Formula; Symmetry; Case; Method; Result
fergusonite YNbO4; C2/c; Cd substituting for Nb, 1 in 4; HSE; "cell parameter a 7.603 Å; length of lattice vector b 11.09 Å; unit-cell parameter c 5.387 Å; average of the 4 shortest interatomic distances from the doping site 2.210 Å; volume change per atom 2.059 %"
Si7C; #8; substitutional Ga impurity at the C site (Ga_C) (site 2 of 2), substituted fraction x = 1/4; r²SCAN; "cell parameter a 13.84 Å; length of lattice vector b 3.682 Å; unit-cell parameter c 12.77 Å; average of the 4 shortest interatomic distances from the doping site 2.369 Å; volume change per atom 4.185 %"
Au4AgCu2; #55; substitutional Li impurity at the Au site (Li_Au) (12-fold site), substituted fraction x = 1/16; r²SCAN; "cell parameter a 5.297 Å; length of lattice vector b 10.25 Å; unit-cell parameter c 4.255 Å; average of the 12 shortest interatomic distances from the doping site 2.913 Å; volume change per atom -0.688 %"
MgAgP; #216; -; HSE; "cell parameter a 6.110 Å; ρ 4.750 g/cm^3; mean nearest-neighbour (NN) spacing 2.646 Å; shortest interatomic distance 2.646 Å"
A15 Mo3Ge; #223; substitutional Mg impurity at the Ge site (Mg_Ge), substituted fraction x = 1/8; r²SCAN; "cell parameter a 4.942 Å; average of the 12 shortest interatomic distances from the doping site 2.785 Å; volume change per atom 0.491 %"
V2MoB4; #71; -; r²SCAN; "cell parameter a 3.009 Å; length of lattice vector b 3.088 Å; unit-cell parameter c 13.32 Å; ρ 6.470 g/cm^3; mean nearest-neighbour (NN) spacing 1.986 Å; shortest interatomic distance 1.786 Å"
TiMoCu; P4/nmm; Hf substituting for Ti, 1 in 8; r²SCAN; "cell parameter a 3.150 Å; unit-cell parameter c 8.881 Å; average of the 9 shortest interatomic distances from the doping site 2.745 Å; volume change per atom 1.474 %"
wolframite-type scandium tantalate; #13; substitutional Y impurity at the Sc site (Y_Sc), substituted fraction x = 1/4; r²SCAN; "cell parameter a 4.878 Å; length of lattice vector b 5.696 Å; unit-cell parameter c 5.155 Å; average of the 6 shortest interatomic distances from the doping site 2.242 Å; volume change per atom 2.411 %"
FeCu4S4; I-42m; Co substituting for Fe, 1 in 4; r²SCAN; "cell parameter a 5.322 Å; unit-cell parameter c 10.54 Å; average of the 4 shortest interatomic distances from the doping site 2.281 Å; volume change per atom -0.265 %"
PtSeTe; #164; -; r²SCAN+D3(BJ); "cell parameter a 3.903 Å; unit-cell parameter c 20.43 Å"
HfGe2 (hafnium digermanide); #15; substitutional Ga impurity at the Ge site (Ga_Ge) (6-fold site), substituted fraction x = 1/20; r²SCAN; "cell parameter a 3.776 Å; length of lattice vector b 15.04 Å; unit-cell parameter c 3.751 Å; average of the 6 shortest interatomic distances from the doping site 2.692 Å; volume change per atom -0.191 %"
In6P5As; #115; -; r²SCAN; "cell parameter a 4.201 Å; unit-cell parameter c 17.82 Å"
Rb2VAs2; #72; substitutional Bi impurity at the vanadium site (Bi_V), substituted fraction x = 1/6; r²SCAN; "cell parameter a 7.475 Å; length of lattice vector b 13.86 Å; unit-cell parameter c 6.558 Å; average of the 4 shortest interatomic distances from the doping site 2.823 Å; volume change per atom 3.500 %"
In4AlPAs4; #119; -; r²SCAN; "cell parameter a 4.224 Å; unit-cell parameter c 29.93 Å"
LaCuS2; #14; substitutional Sb impurity at the S site (Sb_S) (3-fold site), substituted fraction x = 1/16; r²SCAN; "cell parameter a 6.564 Å; length of lattice vector b 7.478 Å; unit-cell parameter c 7.101 Å; average of the 3 shortest interatomic distances from the doping site 2.593 Å; volume change per atom 4.311 %"
FrTl2Cl3; #139; -; HSE; "cell parameter a 4.820 Å; unit-cell parameter c 20.14 Å; ρ 5.239 g/cm^3; mean nearest-neighbour (NN) spacing 3.175 Å; shortest interatomic distance 3.059 Å"
Nb2BGe; #194; substitutional Zn impurity at the Ge site (Zn_Ge), substituted fraction x = 1/8; r²SCAN; "cell parameter a 3.251 Å; unit-cell parameter c 13.02 Å; average of the 6 shortest interatomic distances from the doping site 2.765 Å; volume change per atom 0.083 %"
RbAuZnS2; #12; -; r²SCAN; "cell parameter a 6.075 Å; length of lattice vector b 13.11 Å; unit-cell parameter c 6.336 Å"
Zr2Pt2GaSb; Fdd2; As substituting for Sb, 1 in 4; r²SCAN; "cell parameter a 8.856 Å; length of lattice vector b 8.859 Å; unit-cell parameter c 12.53 Å; average of the 4 shortest interatomic distances from the doping site 2.707 Å; volume change per atom -1.197 %"
Sr8Sb5Te; I-4; -; r²SCAN; "cell parameter a 9.996 Å; unit-cell parameter c 10.01 Å"
TlTaF6; Fm-3m; -; GGA-PBEsol; cell parameter a 9.406 Å
Cu3PS4 (copper thiophosphate); #121; -; r²SCAN; "cell parameter a 5.187 Å; unit-cell parameter c 10.18 Å"
HfTa2NbC4; #25; substitutional Sn impurity at the Ta site (Sn_Ta) (site 2 of 2), substituted fraction x = 1/8; r²SCAN; "cell parameter a 3.199 Å; length of lattice vector b 4.524 Å; unit-cell parameter c 6.408 Å; average of the 6 shortest interatomic distances from the doping site 2.288 Å; volume change per atom 1.204 %"
Fe2PtNi; #139; substitutional Zn impurity at the Fe site (Zn_Fe), substituted fraction x = 1/16; GGA-PBEsol; "cell parameter a 3.642 Å; unit-cell parameter c 7.335 Å; average of the 12 shortest interatomic distances from the doping site 2.606 Å; volume change per atom 0.303 %"